Q: What does PBEsol+DMFT give for the V$_{5}$Co$_{8}$ (10-11) surface in R-3m (slab thickness = 3.9 Å)?
A: The largest long-lived d-shell local moment in the paramagnetic state is 0.559 μB, the largest instantaneous d-shell magnetic moment is 2.032 μB and the quasiparticle mass enhancement factor m*/m$_{b}$ is 1.767.

Task: estimate the PBEsol+DMFT result for MnRuBiP$_{3}$ in Pm.
Answer: largest long-lived d-shell local moment in the paramagnetic state 0.745 μB, largest instantaneous d-shell magnetic moment 1.978 μB and quasiparticle mass enhancement factor m*/m$_{b}$ 1.523

Task: estimate the PBEsol+DMFT result for Ti$_{5}$SeS$_{3}$ in Cm.
Answer: largest long-lived d-shell local moment in the paramagnetic state 0.225 μB, largest instantaneous d-shell magnetic moment 1.636 μB and quasiparticle mass enhancement factor m*/m$_{b}$ 1.251

Q: What does PBEsol+DMFT give for CoNi5 in P-6m2?
A: The largest long-lived d-shell local moment in the paramagnetic state is 0.955 μB, the largest instantaneous d-shell magnetic moment is 1.661 μB and the quasiparticle mass enhancement factor m*/m$_{b}$ is 2.265.

Task: estimate the PBEsol+DMFT result for the Be$_\text{Fe}$ defect in linzhiite (FeSi$_{2}$) (1-in-8 replacement).
Answer: largest long-lived d-shell local moment in the paramagnetic state 0.270 μB and largest instantaneous d-shell magnetic moment 1.581 μB

Q: What does PBEsol+DMFT give for ZrW$_{2}$CrN$_{2}$ in P4mm?
A: The largest long-lived d-shell local moment in the paramagnetic state is 0.079 μB, the largest instantaneous d-shell magnetic moment is 1.819 μB and the quasiparticle mass enhancement factor m*/m$_{b}$ is 1.038.

Task: estimate the PBEsol+DMFT result for Mo$_{2}$V$_{2}$S$_{5}$Se$_{3}$ in P1.
Answer: largest long-lived d-shell local moment in the paramagnetic state 0.319 μB and largest instantaneous d-shell magnetic moment 1.810 μB

Q: What does PBEsol+DMFT give for Cr$_{4}$SnS$_{8}$ in F-43m?
A: The largest long-lived d-shell local moment in the paramagnetic state is 3.066 μB and the largest instantaneous d-shell magnetic moment is 3.300 μB.

Task: estimate the PBEsol+DMFT result for the Vac$_\text{Sr}$[0] defect (12-fold site) in Ruddlesden-Popper Sr$_{3}$Mn$_{2}$O$_{7}$ (cell size N$_{atoms}$ = 48) (remark: not the ground state).
Answer: largest long-lived d-shell local moment in the paramagnetic state 2.688 μB and largest instantaneous d-shell magnetic moment 2.969 μB

Q: What does PBEsol+DMFT give for Mo substituting for Ti (site 1 of 3) in HfTi3C2N2 in P4mm (1 in 12)?
A: The largest long-lived d-shell local moment in the paramagnetic state is 0.201 μB and the largest instantaneous d-shell magnetic moment is 1.714 μB.

Task: estimate the PBEsol+DMFT result for the Vac$_\text{Fe}$[0] defect (site 1 of 3) in Fe$_{6}$CoGe in P4/mmm (cell size N$_{atoms}$ = 32).
Answer: largest long-lived d-shell local moment in the paramagnetic state 2.184 μB and largest instantaneous d-shell magnetic moment 2.511 μB

Task: estimate the PBEsol+DMFT result for the Ni$_\text{Cu}$ defect in CuAl$_{2}$O$_{4}$ in Fddd (1-in-4 replacement).
Answer: largest long-lived d-shell local moment in the paramagnetic state 1.910 μB and largest instantaneous d-shell magnetic moment 1.934 μB

Task: estimate the PBEsol+DMFT result for the MnAgAl$_{2}$ (110) surface in P4/mmm (slab thickness = 3.9 Å).
Answer: largest long-lived d-shell local moment in the paramagnetic state 3.474 μB and largest instantaneous d-shell magnetic moment 3.624 μB

Q: What does PBEsol+DMFT give for the MgRuIrSn (110) surface in F-43m (slab thickness = 4.4 Å)?
A: The largest long-lived d-shell local moment in the paramagnetic state is 0.402 μB, the largest instantaneous d-shell magnetic moment is 1.535 μB and the quasiparticle mass enhancement factor m*/m$_{b}$ is 1.277.

Task: estimate the PBEsol+DMFT result for the Va$_\text{Hf}$[0] defect in HfVCo$_{4}$ in F-43m (cell size N$_{atoms}$ = 24).
Answer: largest long-lived d-shell local moment in the paramagnetic state 0.439 μB and largest instantaneous d-shell magnetic moment 2.025 μB

Task: estimate the PBEsol+DMFT result for the Cd$_\text{Ag}$ defect in AgCuFe$_{2}$O$_{4}$ in P-6m2 (1-in-4 replacement).
Answer: largest long-lived d-shell local moment in the paramagnetic state 4.738 μB and largest instantaneous d-shell magnetic moment 4.763 μB

Task: estimate the PBEsol+DMFT result for the MnNi$_{2}$Al$_{3}$ (110) surface in P4/mmm (slab thickness = 4.0 Å).
Answer: largest long-lived d-shell local moment in the paramagnetic state 3.248 μB and largest instantaneous d-shell magnetic moment 3.447 μB

Q: What does PBEsol+DMFT give for the Zn$_\text{Fe}$ defect (site 2 of 3) in Fe$_{5}$CoNi$_{4}$ in P4/mmm (20% Zn substitution)?
A: The largest long-lived d-shell local moment in the paramagnetic state is 2.138 μB and the largest instantaneous d-shell magnetic moment is 2.532 μB.

Task: estimate the PBEsol+DMFT result for W$_{2}$VMoS$_{2}$Te$_{5}$Se in P1.
Answer: largest long-lived d-shell local moment in the paramagnetic state 0.295 μB, largest instantaneous d-shell magnetic moment 1.882 μB and quasiparticle mass enhancement factor m*/m$_{b}$ 1.119

Task: estimate the PBEsol+DMFT result for Fe$_{3}$CoN$_{4}$ in P-43m.
Answer: largest long-lived d-shell local moment in the paramagnetic state 0.254 μB, largest instantaneous d-shell magnetic moment 1.835 μB and quasiparticle mass enhancement factor m*/m$_{b}$ 1.409

Q: What does PBEsol+DMFT give for VPt$_{9}$Pd$_{2}$ in P4/mmm?
A: The largest long-lived d-shell local moment in the paramagnetic state is 0.526 μB and the largest instantaneous d-shell magnetic moment is 1.907 μB.

Q: What does PBEsol+DMFT give for Mn4Rh3AuSb4 in P-43m?
A: The largest long-lived d-shell local moment in the paramagnetic state is 3.806 μB and the largest instantaneous d-shell magnetic moment is 3.921 μB.

Q: What does PBEsol+DMFT give for L10 CoPt?
A: The largest long-lived d-shell local moment in the paramagnetic state is 1.228 μB and the largest instantaneous d-shell magnetic moment is 1.784 μB.

Q: What does PBEsol+DMFT give for the Ir$_{2}$CoZn (100) surface in I-4m2 (slab thickness = 5.5 Å)?
A: The largest long-lived d-shell local moment in the paramagnetic state is 1.419 μB, the largest instantaneous d-shell magnetic moment is 1.796 μB and the quasiparticle mass enhancement factor m*/m$_{b}$ is 2.482.

Task: estimate the PBEsol+DMFT result for the W$_\text{Cr}$ defect in CrCo$_{3}$ in Pm-3m (1-in-8 replacement).
Answer: largest long-lived d-shell local moment in the paramagnetic state 0.609 μB and largest instantaneous d-shell magnetic moment 2.130 μB

Q: What does PBEsol+DMFT give for the FePtCu$_{2}$ (100) surface in I-4m2 (slab thickness = 3.7 Å)?
A: The largest long-lived d-shell local moment in the paramagnetic state is 2.866 μB and the largest instantaneous d-shell magnetic moment is 2.968 μB.

Task: estimate the PBEsol+DMFT result for the Pd$_\text{Hf}$ defect in Hf$_{2}$S in P6$_{3}$/mmc (1-in-16 replacement).
Answer: largest long-lived d-shell local moment in the paramagnetic state 0.057 μB and largest instantaneous d-shell magnetic moment 0.815 μB

Q: What does PBEsol+DMFT give for WMoSi3C5 in R3m?
A: The largest long-lived d-shell local moment in the paramagnetic state is 0.148 μB and the largest instantaneous d-shell magnetic moment is 1.741 μB.

Q: What does PBEsol+DMFT give for RhCo2Ni in P3m1?
A: The largest long-lived d-shell local moment in the paramagnetic state is 0.860 μB, the largest instantaneous d-shell magnetic moment is 1.659 μB and the quasiparticle mass enhancement factor m*/m$_{b}$ is 2.136.

Task: estimate the PBEsol+DMFT result for a (0001)-oriented film of Fe$_{2}$Co$_{3}$ (~10 Å thick ({111} of the parent cubic lattice), outermost Fe replaced by Ni).
Answer: largest long-lived d-shell local moment in the paramagnetic state 0.821 μB, largest instantaneous d-shell magnetic moment 1.622 μB and quasiparticle mass enhancement factor m*/m$_{b}$ 2.358

Task: estimate the PBEsol+DMFT result for Fe$_{11}$Si$_{5}$ in Pm-3m.
Answer: largest long-lived d-shell local moment in the paramagnetic state 2.349 μB and largest instantaneous d-shell magnetic moment 2.611 μB

Task: estimate the PBEsol+DMFT result for the Zn$_\text{Al}$ defect (site 1 of 2) in MnAl$_{3}$ in I4/mmm (1-in-27 replacement).
Answer: largest long-lived d-shell local moment in the paramagnetic state 1.698 μB and largest instantaneous d-shell magnetic moment 2.397 μB